First-principles data

Formula	Symmetry	Case	Functional	Ionization energy [eV]
(11$\bar{2}$0)-oriented InGaP$_2$ surface	No. 156	film thickness 4.0 Å	PBE+D3	5.67